Al1 Ru1 (Pm-3m), under a constant hydrostatic pressure of 8 GPa, in tension along [100], other stresses relaxed, stress and strain counted from the hydrostatic state
functional: r2SCAN
transverse strain (along [010], at 1% tensile strain): -0.3 %
transverse strain (along [010], at 2.5% tensile strain): -0.8 %
transverse strain (along [010], at 5% tensile strain): -1.5 %
transverse strain (along [010], at 7.5% tensile strain): -2.2 %
transverse strain (along [010], at 10% tensile strain): -2.9 %
transverse strain (along [010], at 12.5% tensile strain): -3.5 %

Al1 N1 (P63mc), ordered alloy with carbon at a site fraction x = 1/8 on the nitrogen sublattice, wurtzite structure, neutral Al8N7C cell of symmetry Cm, in tension along [0001], other stresses relaxed
functional: r2SCAN
remark: the cell distorts with no load, and only one orientation of that was followed
transverse strain (perpendicular to the load and to [11-20], at 1% tensile strain): -0.4 %
transverse strain (perpendicular to the load and to [11-20], at 2.5% tensile strain): -0.9 %
transverse strain (perpendicular to the load and to [11-20], at 3.1% tensile strain): -1.1 %

Li1 O3 Ta1 (R3c), LiNbO3-type structure, in compression along [2-1-10], other stresses relaxed
functional: r2SCAN
transverse strain (perpendicular to the load and to [01-10], at 12% compressive strain): 3.3 %
transverse strain (perpendicular to the load and to [01-10], at 14% compressive strain): 3.9 %
transverse strain (perpendicular to the load and to [01-10], at 15.4% compressive strain): 4.4 %
transverse strain (perpendicular to the load and to [01-10], at 16% compressive strain): 4.5 %
transverse strain (perpendicular to the load and to [01-10], at 17% compressive strain): 4.8 %
transverse strain (perpendicular to the load and to [01-10], at 18% compressive strain): 5.3 %

As1 Ga1 (F-43m), ordered alloy with aluminum at a site fraction x = 1/8 on the gallium sublattice, neutral Ga7AlAs8 cell of symmetry F-43m, in tension along [111], other stresses relaxed
functional: r2SCAN
transverse strain (along [1-10], at 1% tensile strain): -0.2 %
transverse strain (along [1-10], at 2.5% tensile strain): -0.4 %
transverse strain (along [1-10], at 5% tensile strain): -0.8 %
transverse strain (along [1-10], at 7.5% tensile strain): -1.0 %
transverse strain (along [1-10], at 10% tensile strain): -1.2 %
transverse strain (along [1-10], at 12.5% tensile strain): -1.4 %

Si (Fd-3m), ordered alloy with antimony at a site fraction x = 1/16 on the silicon sublattice, neutral Si15Sb cell of symmetry F-43m, in tension along [111], other stresses relaxed
functional: r2SCAN
transverse strain (perpendicular to the load and to [1-10], at 15% tensile strain): -2.0 %
transverse strain (perpendicular to the load and to [1-10], at 16.2% tensile strain): -2.0 %
transverse strain (perpendicular to the load and to [1-10], at 17.5% tensile strain): -2.0 %
transverse strain (perpendicular to the load and to [1-10], at 20% tensile strain): -2.0 %

NiSi (Pnma), MnP-type structure, axes b < a < c, in compression along [100], other stresses relaxed
functional: r2SCAN
transverse strain (perpendicular to the load and to [010], at 0.8% compressive strain): -0.1 %
transverse strain (perpendicular to the load and to [010], at 2% compressive strain): -0.2 %
transverse strain (perpendicular to the load and to [010], at 4% compressive strain): -0.1 %
transverse strain (perpendicular to the load and to [010], at 6% compressive strain): 0.2 %
transverse strain (perpendicular to the load and to [010], at 8% compressive strain): 0.4 %
transverse strain (perpendicular to the load and to [010], at 10% compressive strain): 0.9 %

C1 Si1 (F-43m), in tension along [110], other stresses relaxed
functional: r2SCAN
transverse strain (perpendicular to the load and to [001], at 30% tensile strain): 1.0 %
transverse strain (perpendicular to the load and to [001], at 32.5% tensile strain): 0.9 %
transverse strain (perpendicular to the load and to [001], at 35% tensile strain): 0.8 %
transverse strain (perpendicular to the load and to [001], at 37.5% tensile strain): 0.8 %

Cu (Fm-3m), under a constant hydrostatic pressure of 4 GPa, in tension along [100], other stresses relaxed, stress and strain counted from the hydrostatic state
functional: r2SCAN
remark: past the first instability in r2SCAN
transverse strain (perpendicular to the load and to [010], at 25% tensile strain): -5.7 %
transverse strain (perpendicular to the load and to [010], at 27.5% tensile strain): -6.0 %
transverse strain (perpendicular to the load and to [010], at 30% tensile strain): -6.2 %
transverse strain (perpendicular to the load and to [010], at 32.5% tensile strain): -6.4 %
transverse strain (perpendicular to the load and to [010], at 35% tensile strain): -6.5 %
transverse strain (perpendicular to the load and to [010], at 37.5% tensile strain): -6.6 %